Calculated properties

ordered Mo0.5W0.5STe [P-6m2, No. 187] ((0001) plane strained biaxially by +0.75%) was studied in PBE+D3(BJ), where its lattice constant a equals 3.332 Å, its lattice constant c equals 12.94 Å, its density equals 7.994 g/cm³, its mean distance to the nearest neighbour equals 2.571 Å, its shortest distance from Te to its first shell of neighbours equals 2.692 Å and its longest distance from Te to its first shell of neighbours equals 2.692 Å.